1. Al4Zr3C6 in R-3m: GGA-PBEsol formation energy per atom -0.49 eV per atom
2. Sr2AlTaO6 (strontium aluminum tantalate) in P4/mmm: GGA-PBEsol formation energy per atom -3.15 eV per atom
3. zinc-blende NbN in F-43m: GGA-PBEsol formation energy per atom -0.87 eV per atom [measured: NbN (phase not stated): formation enthalpy = -246.7 kJ/mol (298 K)]
4. SnSSe in P63mc: PBE+D3(BJ) formation energy per atom -0.19 eV per atom
5. Mg6ZnS7 in I-4m2: MACE-MPA-0 (machine-learned potential) formation energy per atom -1.33 eV per atom
6. AuPt in R-3m: rSCAN formation energy per atom 0.03 eV per atom
7. CrSi2 (chromium disilicide) in Fm-3m: GGA-PBEsol formation energy per atom 0.15 eV per atom [measured: CrSi2 (P6222): formation enthalpy = -80 kJ/mol, or -0.276 eV/atom (298 K)]
8. NbZr2CN2 in Immm: GGA-PBEsol (remark: doubtful: it includes the strain energy of another functional's geometry) formation energy per atom -1.45 eV per atom
9. SnGe2C in P3m1: DFT-LDA formation energy per atom 0.50 eV per atom
10. YLuO3 in P3m1: GGA-PBE formation energy per atom -3.46 eV per atom
11. TiZr2NbSi8 in Amm2: PET-OMAD-S (machine-learned potential) formation energy per atom -0.68 eV per atom
12. MnVP2S6 in C2: rVV10 formation energy per atom -0.57 eV per atom
13. LuAlO3 in R3c: rSCAN (remark: doubtful: it includes the strain energy of another functional's geometry) formation energy per atom -3.71 eV per atom
14. Pd2NiTi3Ge3 in Amm2: GGA-PBE formation energy per atom -0.67 eV per atom
15. MoCo6Ca4O16 in Fmm2: PBE+U formation energy per atom -2.04 eV per atom
16. NiGe (nickel monogermanide) in F-43m: WC (remark: doubtful: it includes the strain energy of another functional's geometry) formation energy per atom 0.29 eV per atom
17. AgCu5Al2 in R-3m: BLYP formation energy per atom -0.10 eV per atom
18. Sn2VS3Se3 in P3m1: vdW-DF-cx (remark: doubtful: it includes the strain energy of another functional's geometry) formation energy per atom -0.56 eV per atom
19. TiMoSi4 in Amm2: GGA-PBEsol formation energy per atom -0.43 eV per atom
20. NbTi3O8 in Immm: r²SCAN (remark: doubtful: it includes the strain energy of another functional's geometry) formation energy per atom -3.16 eV per atom
21. Al2Ti3Y3C2 in P4mm: AM05 (remark: doubtful: it includes the strain energy of another functional's geometry) formation energy per atom -0.33 eV per atom
22. PtTiTe4 in P2/m: GGA-PBE (remark: doubtful: it includes the strain energy of another functional's geometry) formation energy per atom -0.52 eV per atom
23. Sc3YAs4 in R-3m: optB88-vdW (remark: doubtful: it includes the strain energy of another functional's geometry) formation energy per atom -1.51 eV per atom
24. AlNiCoPt in P4mm: GGA-PBE formation energy per atom -0.33 eV per atom
25. TiHfSi2O8 in P2: RPBE (remark: doubtful: it includes the strain energy of another functional's geometry) formation energy per atom -2.64 eV per atom
26. Ru6CN2 in P312: GGA-PBE (remark: doubtful: it includes the strain energy of another functional's geometry) formation energy per atom 0.40 eV per atom
27. NbVCSi in R3m: GGA-PBE (remark: doubtful: it includes the strain energy of another functional's geometry) formation energy per atom -0.43 eV per atom
28. ScLuLa2O6 in Pm: MACE-MPA-0 (machine-learned potential) formation energy per atom -3.64 eV per atom
29. SnSb2O6 in R3: r2SCAN+rVV10 formation energy per atom -1.37 eV per atom
30. Sn2Sb2Se5 in Cm: WC (remark: doubtful: it includes the strain energy of another functional's geometry) formation energy per atom -0.30 eV per atom [measured: Sn2Sb2Se5 (phase not stated): formation enthalpy = -338.6 kJ/mol (298 K, EMF)]
31. BiSnSbS4 in I-4m2: GGA-PBE formation energy per atom -0.25 eV per atom
32. MnB8C6 in Imma: GGA-PBE formation energy per atom 0.48 eV per atom